{"compound": "CuZnO2", "space_group": "P3m1", "system": "+3.38% shear strain between [1-100] and [0001]", "method": "r2SCAN+D4", "density of states within about 0.4 eV of the Fermi level [states/eV per atom]": 0.683}
{"compound": "Al3Ga3N4As2", "space_group": "Amm2", "system": "at 20 GPa", "method": "r2SCAN", "density of states within about 0.4 eV of the Fermi level [states/eV per atom]": 0.185}
{"compound": "AuAg", "space_group": "Fd-3m", "method": "r2SCAN", "density of states within about 0.4 eV of the Fermi level [states/eV per atom]": 0.296}
{"compound": "ordered Hf0.25Ti0.75Si2", "space_group": "C222", "system": "+1% biaxial strain in the (001) plane", "method": "PBEsol", "density of states within about 0.4 eV of the Fermi level [states/eV per atom]": 0.345}
{"compound": "TiTaWAl9", "space_group": "Fmm2", "method": "WC", "density of states within about 0.4 eV of the Fermi level [states/eV per atom]": 0.261}
{"compound": "W3SnSSe7", "space_group": "P3m1", "system": "-1.6% biaxial strain in the (0001) plane", "method": "PBE+D3(BJ)", "density of states within about 0.4 eV of the Fermi level [states/eV per atom]": 0.170, "energy relative to the unstrained cell [meV/atom]": 7.019, "mean in-plane stress, positive in tension [GPa]": -3.485}
{"compound": "Ti5Nb5Ge6", "space_group": "Amm2", "system": "+1.2% uniaxial strain along [100]", "method": "PBEsol", "density of states within about 0.4 eV of the Fermi level [states/eV per atom]": 0.738, "energy relative to the unstrained cell [meV/atom]": 2.080, "uniaxial stress, positive in tension [GPa]": 3.379}
{"compound": "ZnCo2Te4", "space_group": "Fd-3m", "method": "LDA", "density of states within about 0.4 eV of the Fermi level [states/eV per atom]": 0.566}
{"compound": "MoReS3Se", "space_group": "Pmm2", "system": "-2.4% biaxial strain in the (010) plane", "method": "LDA", "density of states within about 0.4 eV of the Fermi level [states/eV per atom]": 0.381}
{"compound": "HfZrGe2Se8", "space_group": "C222", "system": "at 2 GPa", "method": "PBEsol", "density of states within about 0.4 eV of the Fermi level [states/eV per atom]": 0.585}
{"compound": "Hf2MnCo", "space_group": "I4mm", "method": "r2SCAN", "remark": "doubtful: the average over energy may be far from the value at the Fermi level itself, and can even change the other way", "density of states within about 0.4 eV of the Fermi level [states/eV per atom]": 0.512}
{"compound": "Sn5Si9", "space_group": "Imm2", "system": "on the lattice of Ge5Si9", "method": "PBEsol", "density of states within about 0.4 eV of the Fermi level [states/eV per atom]": 0.138}
{"compound": "TiTaNbAl9", "space_group": "Fmm2", "method": "PBE", "density of states within about 0.4 eV of the Fermi level [states/eV per atom]": 0.272}
{"compound": "MoReS4", "space_group": "P-3m1", "system": "at 6 GPa", "method": "PBE+D3(BJ)", "density of states within about 0.4 eV of the Fermi level [states/eV per atom]": 0.415}
{"compound": "MnZn4", "space_group": "Im-3m", "system": "+2% uniaxial strain along [001]", "method": "PBE", "remark": "not the ground state; doubtful", "density of states within about 0.4 eV of the Fermi level [states/eV per atom]": 0.719}
{"compound": "CoNi2B3", "space_group": "Amm2", "system": "+3% biaxial strain in the (001) plane, other dimensions held", "method": "r2SCAN", "density of states within about 0.4 eV of the Fermi level [states/eV per atom]": 0.403}
{"compound": "In3Ga3N4As2", "space_group": "P3m1", "method": "SCAN", "density of states within about 0.4 eV of the Fermi level [states/eV per atom]": 0.070}
{"compound": "Au6In4SnBi", "space_group": "C2/m", "system": "-3.6% biaxial strain in the (010) plane, other dimensions held", "method": "PBE", "remark": "doubtful: a control may not isolate what it is meant to, or may not be quite as described", "density of states within about 0.4 eV of the Fermi level [states/eV per atom]": 0.385, "energy relative to the unstrained cell [meV/atom]": 16.91, "mean in-plane stress, positive in tension [GPa]": -3.347}
{"compound": "Si8C5Ge3", "space_group": "Cm", "system": "-2.4% uniaxial strain along [001]", "method": "PBEsol", "density of states within about 0.4 eV of the Fermi level [states/eV per atom]": 0.109, "energy relative to the unstrained cell [meV/atom]": 4.699, "uniaxial stress, positive in tension [GPa]": -4.731}
{"compound": "NiPdIn2", "space_group": "C2/m", "method": "PBEsol", "density of states within about 0.4 eV of the Fermi level [states/eV per atom]": 0.447}
{"compound": "Ta8CN7", "space_group": "Pm", "system": "+3% uniaxial strain along [100], other dimensions held", "method": "r2SCAN", "density of states within about 0.4 eV of the Fermi level [states/eV per atom]": 0.249, "energy relative to the unstrained cell [meV/atom]": 13.63, "uniaxial stress, positive in tension [GPa]": 11.08}
{"compound": "KZn13", "space_group": "Fm-3c", "method": "BLYP", "density of states within about 0.4 eV of the Fermi level [states/eV per atom]": 0.166}
{"compound": "Pt6STe5", "space_group": "Cm", "method": "PBEsol", "density of states within about 0.4 eV of the Fermi level [states/eV per atom]": 0.466}
{"compound": "TaNbC2", "space_group": "C2/m", "system": "C2/m order", "method": "PBEsol", "density of states within about 0.4 eV of the Fermi level [states/eV per atom]": 0.341}
{"compound": "Hf4Zr2NbN7", "space_group": "C2/m", "system": "+3% uniaxial strain along [001]", "method": "SCAN", "density of states within about 0.4 eV of the Fermi level [states/eV per atom]": 0.324}
{"compound": "InCu3O2", "space_group": "Pmma", "method": "WC", "density of states within about 0.4 eV of the Fermi level [states/eV per atom]": 0.169}
{"compound": "FeRu", "space_group": "Pm-3m", "system": "+2% biaxial strain in the (001) plane", "method": "PBE", "density of states within about 0.4 eV of the Fermi level [states/eV per atom]": 0.949, "largest spin moment on one atom [μB]": 2.494}
{"compound": "HfTa2C3", "space_group": "C2/m", "system": "-1.5% uniaxial strain along [010]", "method": "PBE", "density of states within about 0.4 eV of the Fermi level [states/eV per atom]": 0.276, "energy relative to the unstrained cell [meV/atom]": 4.057, "uniaxial stress, positive in tension [GPa]": -7.570}
{"compound": "VNbC2", "space_group": "P-6", "system": "on the lattice of TaNbC2", "method": "PBEsol", "density of states within about 0.4 eV of the Fermi level [states/eV per atom]": 0.682}
{"compound": "Ti5NbC3N3", "space_group": "P3m1", "system": "-1% uniaxial strain along [1-100]", "method": "PBE", "density of states within about 0.4 eV of the Fermi level [states/eV per atom]": 0.332, "energy relative to the unstrained cell [meV/atom]": 1.453, "uniaxial stress, positive in tension [GPa]": -4.612}
{"compound": "AuFeTe2", "space_group": "Cm", "system": "+1.5% uniaxial strain along [100]", "method": "PBEsol", "density of states within about 0.4 eV of the Fermi level [states/eV per atom]": 0.915, "largest spin moment on one atom [μB]": 2.739, "energy relative to the unstrained cell [meV/atom]": 0.522, "uniaxial stress, positive in tension [GPa]": 0.376}
{"compound": "WMoP2I2", "space_group": "Pmc21", "system": "at 1 GPa", "method": "r2SCAN+D3(BJ)", "density of states within about 0.4 eV of the Fermi level [states/eV per atom]": 0.546}